First-principles data

Compound & Method & Remark & Bond dissociation enthalpy at 298 K [kJ/mol] & Entropy change of the reaction at 298 K and 1 bar [J/(mol K)] \\
\hline
gas-phase reaction Hf(MeCp)(NMe2)3 → Hf(MeCp)(NMe2)2 + NMe2 & PBE0-D3(BJ) & not checked against measurements & 357.6 & 200 \\